* NH2* dissociation to NH* + H* at the (0001) surface of ruthenium: harmonic transition-state theory on optB88-vdW//rev-vdW-DF2 (remark: the same calculation in rev-vdW-DF2 missed its lab check on barriers) log10 of the forward rate constant in s⁻¹ at 200 °C 6.5, log10 of the forward rate constant in s⁻¹ at 300 °C 7.7, log10 of the forward rate constant in s⁻¹ at 400 °C 8.5, log10 of the reverse rate constant in s⁻¹ at 300 °C, per site at unit coverages 1.4
* Si2H6* + F* → SiH3SiH2* + HF* over Mo(110) at an F precoverage of 10.7 per nm², surface cell area 1.12 nm²: harmonic transition-state theory on RPBE//rev-vdW-DF2 (remark: the layer rearranges into a higher form than its reference, and a lower one may exist; an adsorbed state may be short-lived; it may split as it lands; the layer has a lower arrangement that the search missed; a lower minimum lies just before the saddle) log10 of the forward rate constant in s⁻¹ at 200 °C, per site at unit coverages 1.7, log10 of the forward rate constant in s⁻¹ at 300 °C, per site at unit coverages 3.5, log10 of the forward rate constant in s⁻¹ at 400 °C, per site at unit coverages 4.8
* conversion of adsorbed Ir(CH2CHCH2)2 and adsorbed oxygen into adsorbed Ir(CH2CHCH2)(CH2CCH2) and adsorbed OH on Ir(211): harmonic transition-state theory on RPBE//rev-vdW-DF2 log10 of the forward rate constant in s⁻¹ at 200 °C, per site at unit coverages -6.5, log10 of the forward rate constant in s⁻¹ at 300 °C, per site at unit coverages -3.3, log10 of the forward rate constant in s⁻¹ at 400 °C, per site at unit coverages -1.0, log10 of the reverse rate constant in s⁻¹ at 300 °C, per site at unit coverages -4.1
* CH3CO* dissociation into CH3* and CO* on Rh(211): harmonic transition-state theory on RPBE//rev-vdW-DF2 log10 of the forward rate constant in s⁻¹ at 200 °C 4.3, log10 of the forward rate constant in s⁻¹ at 300 °C 5.8, log10 of the forward rate constant in s⁻¹ at 400 °C 6.9, log10 of the reverse rate constant in s⁻¹ at 300 °C, per site at unit coverages -0.1